DFT results

According to r2SCAN+rVV10 shifted to the HSE06 gap, BaSrMgSbP (Cmc21) has a theoretical absorption onset energy minus bandgap of 0.21 eV, a direct absorption onset at α = 10 μm⁻¹ of 2.39 eV, a linear absorption coefficient (direct transitions, 589 nm) of 5.2 per μm and an ideal solar cell efficiency η (thickness L = 0.5 μm, direct absorption) of 24.1 %.
According to r²SCAN, Ti<sub>2</sub>TlC (P6<sub>3</sub>/mmc, hexagonal) has an ε″ (interband, 0.5 eV) of 23, an ε″ (interband, 0.75 eV) of 36, an ε″ (interband, 1 eV) of 31, an ε″ (interband, 1.25 eV) of 25, an ε″ (interband, 1.5 eV) of 24 and an ε″ (interband, 2 eV) of 23.
According to r²SCAN, Hf<sub>2</sub>ZrCo<sub>2</sub>Si<sub>3</sub> (Cmcm, orthorhombic) has a Hf 5d orbital occupancy per atom of 3.2, a centroid of the occupied Hf 5d PDOS (E<sub>F</sub> = 0) of -2.66 eV, a Zr 4d orbital occupancy per atom of 3.2, a centroid of the occupied Zr 4d PDOS (E<sub>F</sub> = 0) of -2.02 eV, a Co 3d orbital occupancy per atom of 8.0 and a centroid of the occupied Co 3d PDOS (E<sub>F</sub> = 0) of -2.10 eV.
According to r²SCAN, PtSiSb (P2<sub>1</sub>/c, monoclinic) has a [10−1] hole mass of 0.15 m_0, an effective mass of holes in the b direction of 0.38 m_0 and a [101] hole mass of 0.93 m_0.